1. monoclinic Pb5HgO6 [C2/m, #12]: DFT-HSE06 computed E_g (direct) 1.516 eV
2. rhombohedral ScCuSe2 [R-3m, #166]: HSE03 computed E_g (direct) 2.501 eV, m_h* (harmonic average over directions) 0.387 m_e